Calculated properties

| Compound | Space group | Case | Functional | Remark | Surface energy [J m-2] | lab value |
|---|---|---|---|---|---|---|
| RuNiCaGe2 | I-4m2, tetragonal | (100)-oriented surface, 4.0 Å thick film | vdW-DF-C09 | doubtful: it includes the strain energy of another functional's geometry | 1.76 | - |
| CuMoO4-III | P-1 | (010) surface, 9.7 Å film | DFT (r2SCAN) | not the ground state | 0.87 | - |
| AgTi2 | I4/mmm, tetragonal | (100)-oriented surface, 4.4 Å thick film | PET-MAD-S 1.6 (machine-learned potential) | - | 2.04 | - |
| PtNi3Si4 | P21/m | (010) surface, 6.8 Å film | DFT (r2SCAN) | - | 1.66 | - |
| GaCuLa | P-62m, hexagonal | (10-10)-oriented surface, 18.2 Å thick film | hybrid DFT (HSE06) | doubtful: it includes the strain energy of another functional's geometry | 1.00 | - |
| body-centered cubic vanadium | - | (001)-oriented surface, 8.9 Å thick film | DFT (PBEsol) | - | 2.67 | V (bcc, Im-3m): mean surface energy 2.5 J/m² |
| In2Ga2P3As | Cm | (010) surface, 10.1 Å film | DFT (PBEsol) | - | 0.61 | - |
| NiPt3Fe4 | P4/mmm, tetragonal | (110)-oriented surface, 7.5 Å thick film | EAM (force field) | - | 2.47 | - |
| Hf2Rh6C | Fm-3m | (111) surface, 4.6 Å film | HSE12 | doubtful: it includes the strain energy of another functional's geometry | 2.48 | - |
| Ag4SiSe4 | Cm, monoclinic | (010)-oriented surface, 8.8 Å thick film | DFT (PBEsol) | - | 0.22 | - |
| LuAg4 | I4/m | (110) surface, 9.4 Å film | DFT (r2SCAN) | - | 1.24 | - |
| Ni2TiLaGe2 | P-3m1, trigonal | (11-20)-oriented surface, 4.1 Å thick film | DFT (r2SCAN) | - | 1.62 | - |
| Y5SiSe4 | I4/m, tetragonal | (100)-oriented surface, 18.1 Å thick film | MS1 | doubtful: it includes the strain energy of another functional's geometry | 0.89 | - |
| GaCuAuSc | F-43m, cubic | (110)-oriented surface, 4.5 Å thick film | DFT (PBEsol) | - | 1.31 | - |
| SnCuNb | Pnma, orthorhombic | (001)-oriented surface, 11.8 Å thick film | hybrid DFT (HSE06) | doubtful: it includes the strain energy of another functional's geometry | 1.60 | - |
| Ti2HfN2 | Immm, orthorhombic | (100)-oriented surface, 4.6 Å thick film | DFT (PBEsol) | - | 3.06 | - |